Calculated properties

Task: estimate the DFT-r2SCAN result for ZrHfO in P3m1, No. 156.
Answer: elastic stiffness constant C33 307.6 GPa, elastic stiffness constant C44 113.4 GPa, Hill-averaged Poisson ratio 0.251, polycrystalline longitudinal sound velocity 5.666 km s⁻¹, transverse sound velocity vt of the polycrystalline aggregate 3.268 km s⁻¹ and elastic-constant Debye temperature TD 431.5 K

Q: What does DFT-r2SCAN give for Al₃RhIr₂Hf₃ (101̄0) in P6̄2m, No. 189 (12.4 Å film)?
A: The surface energy γ is 2.4 J/m^2.

Q: What does DFT-PBEsol give for Sc₂MgSe (112̄0) in R3̄m, No. 166 (9.0 Å film)?
A: The average DOS within approximately ±0.2 eV of the Fermi level is 0.922 states/eV per atom.

Task: estimate the r2SCAN+D3(BJ) result for a free-standing 2D crystal of ordered Hf₀.₂₅Zr₀.₂₅Ti₀.₅Se₂ in C2/m, No. 12 (1 layer).
Answer: theoretical smallest valence-to-conduction band gap at the same k-point 0.193 eV

Q: What does r2SCAN+rVV10 give for Ta3Al2C in P4132?
A: The theoretical gap between the highest occupied and lowest unoccupied levels is 0.000 eV.

Task: estimate the DFT-r2SCAN result for Cu₄Pd₇Ti in P3̄m1, No. 164.
Answer: formation energy from the elements -0.2 eV atom⁻¹

Task: estimate the DFT-HSE06 result for a neutral Te vacancy (3-fold site) in Cd₂CaCs₂Te₄ in C2/m, No. 12 (36-atom cell, from the pure elements).
Answer: formation energy E_f 2.5 eV

Task: estimate the MACE-MPA-0 (machine-learned potential) result for MnNi4Si5Ge in Cm.
Answer: shear modulus (VRH average) 50.76 GPa, Young's modulus (Voigt–Reuss–Hill average) 135.0 GPa, highest zone-center phonon frequency of the computed cell 439.1 cm⁻¹, mixing energy relative to MnNi₄Ge₆ and MnNi₄Si₆ in the I4̄2m structure 4.247 meV per atom, Hill-averaged Poisson ratio 0.330 and polycrystalline longitudinal sound velocity 6.029 km s⁻¹

Task: estimate the PET-OMat-S (machine-learned potential) result for AgTa in Pm3̄m, No. 221.
Answer: mixing energy relative to Ta and Ag in the Im3̄m structure 600.6 meV per atom

Task: estimate the DFT (LDA) result for a slab cut parallel to the (101) plane of Ti₅Sb₃ (about 7 Å thick, with Nb for the outermost Ti).
Answer: average DOS within approximately ±0.2 eV of the Fermi level 0.983 states/eV per atom

Q: What does LAK give for a neutral Pd vacancy in PdMnP in P4/nmm, No. 129 (24-atom cell, from the pure elements) (remark: doubtful: it includes the strain energy of another functional's geometry)?
A: The formation energy E_f is 0.7 eV.

Q: What does optB88-vdW give for a Ge dopant on a Si site in Rh₂CaSi₂ in I4/mmm, No. 139 (1 in 10) (remark: doubtful: it includes the strain energy of another functional's geometry)?
A: The energy of substitution is 0.5 eV.

Q: What does optPBE-vdW give for a free-standing 2D crystal of Bi₂Sb₄S₄Te₅ in Cm, No. 8 (2 layers)?
A: The electron affinity is 4.8 eV.

Task: estimate the rev-vdW-DF2 result for the (11-20) surface of KTaO3 in R-3 (8.1 Å film) (remark: doubtful: it includes the strain energy of another functional's geometry).
Answer: surface energy γ 0.7 J/m^2

Q: What does DFT-r2SCAN give for a Si dopant on an In site in ordered LiInS₀.₅Te₁.₅ in C2, No. 5 (1 in 8)?
A: The lattice parameter along the a axis is 13.60 angstrom, the lattice constant b is 6.354 angstrom, the c is 6.217 angstrom, the average of the 4 shortest interatomic distances from the doping site is 2.566 angstrom and the atomic volume change ΔΩ/Ω0 is -1.126 %.

Q: What does MS0 give for Na substituting for In in phi-AgIn2 in I4/mcm (1 in 16) (remark: doubtful: it includes the strain energy of another functional's geometry)?
A: The energy of substitution is -0.4 eV.

Q: What does DFT-r2SCAN give for GaAuMg₂Sr in I4mm, No. 107?
A: The lattice parameter along the a axis is 4.478 angstrom and the c is 11.91 angstrom.

Task: estimate the DFT (LDA) result for neutral interstitial F in AsS in C2/m, No. 12 (36-atom cell).
Answer: average DOS within approximately ±0.4 eV of the Fermi level 0.119 states/eV per atom

Q: What does DFT-HSE06 give for the (100) surface of HfPt2Cu in I4/mmm (5.9 Å film)?
A: The theoretical VBM–CBM gap is 0.0 eV.

Task: estimate the DFT-HSE06 result for AlHgSCl (112̄0) in P3m1, No. 156 (9.1 Å film).
Answer: theoretical smallest valence-to-conduction band gap at the same k-point 2.502 eV

Q: What does DFT-HSE06 give for Fe3Al4 in C2/m?
A: The average DOS within approximately ±0.4 eV of the Fermi level is 0.214 states/eV per atom, the near-EF spin polarization is -17.52 % and the maximum atom-resolved spin moment is 2.713 Bohr magnetons.

Q: What does DFT-PBEsol give for a neutral As vacancy (site 3 of 3) in Ga₂In₄As₃Sb₃ in Pm, No. 6 (24-atom cell)?
A: The average DOS within approximately ±0.4 eV of the Fermi level is 0.184 states/eV per atom.

Q: What does DFT-r2SCAN give for N substituting for O (site 2 of 8) in Ta2NbSbO10 in Cm (10% N)?
A: The lattice parameter along the a axis is 7.695 angstrom, the lattice constant b is 7.661 angstrom, the c is 6.984 angstrom, the average of the 2 shortest interatomic distances from the doping site is 2.002 angstrom and the atomic volume change ΔΩ/Ω0 is -1.104 %.

Q: What does DFT-HSE06 give for a Cd dopant on an In site (site 5 of 6) in ordered In₀.₇₅Al₀.₂₅P₀.₆₂₅Sb₀.₃₇₅ in Pm, No. 6 (1 in 12)?
A: The energy of substitution is 0.4 eV.

Q: What does PET-OMat-S (machine-learned potential) give for Au₂YMg in P4/mmm, No. 123?
A: The lowest zone-centre optic mode frequency (negative when imaginary) is 55.64 cm⁻¹.

Task: estimate the r2SCAN+rVV10 result for a Pb dopant on a Ni site in L10 FeNi (1 in 16) (remark: doubtful).
Answer: total spin moment ms of the cell 55.26 Bohr magnetons

Q: What does DFT-r2SCAN give for a neutral Y-on-Ru antisite in YRu2Ga2C in P4/mmm (24-atom cell)?
A: The average DOS within approximately ±0.4 eV of the Fermi level is 0.444 states/eV per atom.

Task: estimate the DFT-r2SCAN result for neutral interstitial Li in BiCa₄Te₂I in I4/mmm, No. 139 (32-atom cell, from the pure elements) (remark: doubtful: it includes the strain energy of another functional's geometry).
Answer: formation energy E_f 0.8 eV

Q: What does r2SCAN0 give for P substituting for O (next to 2 In and 1 Sc) in K2ScInO4 in P2/m (1 in 16) (remark: doubtful)?
A: The theoretical max. energy gap near EF is 2.567 eV.

Task: estimate the v2-sregTM result for a neutral Ir vacancy in Ir₃HfB₄ in P3̄, No. 147 (48-atom cell).
Answer: average DOS within approximately ±0.4 eV of the Fermi level 0.240 states/eV per atom

Q: What does DFT-PBEsol give for GaPtCoTi in R3m, No. 160?
A: The maximum atom-resolved spin moment is 1.263 Bohr magnetons.

Task: estimate the r2SCAN+D4 result for a neutral La vacancy in LaBaTe₂ in P4/mmm, No. 123 (32-atom cell) (remark: doubtful).
Answer: average DOS within approximately ±0.4 eV of the Fermi level 0.380 states/eV per atom